DFT results

[DFT-PBEsol] CrB-type GeSr, (001) facet, 18.6 Å film: N(E) within ~0.2 eV of EF = 0.260 states/eV per atom
[SG4] As2GaY6, thin (10-10)-oriented layer, about 14 Å thick (on the ordered crystal's own axes), with Lu for the outermost Y: N(E) within ~0.2 eV of EF = 1.231 states/eV per atom
[DFT-HSE06] AsNiZn [#129], (001) facet, 22.1 Å film: N(E) within ~0.2 eV of EF = 0.363 states/eV per atom
[vdW-DF-cx] B6MgSc2 [#191], (10-10) facet, 18.6 Å film: N(E) within ~0.2 eV of EF = 0.230 states/eV per atom
[r²SCAN+SOC] Ta3W [#166], (0001) facet, 3.8 Å film: N(E) within ~0.2 eV of EF = 0.884 states/eV per atom
[DFT-PBEsol] HfScSn, thin (100)-oriented layer, about 8 Å thick ({110} on the underlying tetragonal axes), with Zr for the outermost Sc: N(E) within ~0.2 eV of EF = 1.137 states/eV per atom
[DFT-PBEsol] Pd5Se [#12], (010) facet, 8.7 Å film: N(E) within ~0.2 eV of EF = 0.938 states/eV per atom
[HSE06+D3(BJ)] IrSnSe4 [C2/m], sheet, 4 layers: N(E) within ~0.2 eV of EF = 0.391 states/eV per atom
[DFT-HSE06] AgCa6Ga5 [#65], (010) facet, 7.7 Å film (remark: doubtful): N(E) within ~0.2 eV of EF = 0.614 states/eV per atom
[DFT-PBEsol] Ca2GeSiZn2 [#187], (11-20) facet, 6.3 Å film: N(E) within ~0.2 eV of EF = 0.614 states/eV per atom
[DFT-r2SCAN] Co2Sb2Sr [#139], (100) facet, 8.6 Å film: N(E) within ~0.2 eV of EF = 0.315 states/eV per atom, spin polarization around the Fermi energy = 17.21 %, largest local magnetic moment (spin contribution) = 1.690 μ_B
[r²SCAN+D3(BJ)] MoPt4Rh4 [#139]: N(E) within ~0.2 eV of EF = 0.943 states/eV per atom
[DFT-PBEsol] NOSc2 [#15], (001) facet, 4.4 Å film: N(E) within ~0.2 eV of EF = 0.457 states/eV per atom
[optPBE-vdW] YbFe2 [P63/mmc], (10-10) surface, 8.6 Å film (remark: 4f moments left out): N(E) within ~0.2 eV of EF = 1.238 states/eV per atom, spin polarization around the Fermi energy = -23.82 %, largest local magnetic moment (spin contribution) = 2.354 μ_B
[DFT-r2SCAN] Au5Ta [#12], (100) facet, 17.9 Å film: N(E) within ~0.2 eV of EF = 0.423 states/eV per atom
[r²SCAN+SOC] Pd8AuIn2 [C2/m], (001) surface, 18.1 Å film: N(E) within ~0.2 eV of EF = 0.536 states/eV per atom
[DFT-HSE06] Au5Ca4In [#123], (110) facet, 7.6 Å film: N(E) within ~0.2 eV of EF = 0.458 states/eV per atom
[SCAN+rVV10] AlCoIrPt [#99], (110) facet, 7.8 Å film: N(E) within ~0.2 eV of EF = 0.634 states/eV per atom, spin polarization around the Fermi energy = -40.43 %, largest local magnetic moment (spin contribution) = 2.115 μ_B
[HISS] Mg3Ru [#139], (100) facet, 8.2 Å film: N(E) within ~0.2 eV of EF = 0.318 states/eV per atom
[vdW-DF3-opt1] GeTaY [#129], (100) facet, 8.0 Å film: N(E) within ~0.2 eV of EF = 0.859 states/eV per atom
[DFT-PBEsol] GeNb2Ni2Si [#26], (010) facet, 7.1 Å film: N(E) within ~0.2 eV of EF = 0.973 states/eV per atom
[r²SCAN+SOC] CuInPd2 [#139], (100) facet, 10.1 Å film (remark: doubtful): N(E) within ~0.2 eV of EF = 0.362 states/eV per atom
[DFT-PBEsol] CaIrP, thin (100)-oriented layer, about 8 Å thick (on the ordered crystal's own axes), with La for the outermost Ca: N(E) within ~0.2 eV of EF = 0.543 states/eV per atom
[SOGGA] Sc3Te4 [#12], (110) facet, 3.9 Å film: N(E) within ~0.2 eV of EF = 1.115 states/eV per atom
[r²SCAN+SOC] HfVGe [P4/nmm]: N(E) within ~0.2 eV of EF = 0.398 states/eV per atom
[HISS] Hf4Rh5Sc [#123], (110) facet, 4.6 Å film: N(E) within ~0.2 eV of EF = 0.504 states/eV per atom
[DFT-HSE06] Ag3ZnIn3 [P63/mmc], (0001) surface, 4.5 Å film (remark: doubtful): N(E) within ~0.2 eV of EF = 0.454 states/eV per atom
[DFT-PBEsol] Al3CuNi2Y3, thin (10-10)-oriented layer, about 12 Å thick (on the ordered crystal's own axes), with Er for the outermost Y: N(E) within ~0.2 eV of EF = 1.440 states/eV per atom, spin polarization around the Fermi energy = -48.54 %, largest local magnetic moment (spin contribution) = 2.444 μ_B
[SOGGA] Cu2InSn [Pmmn], (001) surface, 21.3 Å film: N(E) within ~0.2 eV of EF = 0.380 states/eV per atom
[DFT (LDA)] Cd4MgO5 [#139], (001) facet, 11.5 Å film: N(E) within ~0.2 eV of EF = 0.216 states/eV per atom
[r²SCAN+rVV10] CoHf2Sn [#11]: N(E) within ~0.2 eV of EF = 0.701 states/eV per atom
[DFT-PBEsol] Ni3P [#63], (001) facet, 9.9 Å film: N(E) within ~0.2 eV of EF = 0.610 states/eV per atom